Computed values

Q: What does r²SCAN give for Cu and Sc on each other's sites in Cu2ScO4 (space group I41/a) (charge: 0)?
A: The site-exchange energy for two neighboring atoms is 2.52 eV.

Q: What does r²SCAN give for Ca/Ta site exchange in orthorhombic calcium metatantalate (charge: 0)?
A: The site-exchange energy for two neighboring atoms is 3.80 eV.

Q: What does r²SCAN give for Al and Hf on each other's sites in Hf5Al3N (space group P63/mcm) (charge: 0)?
A: The site-exchange energy for two neighboring atoms is 1.95 eV.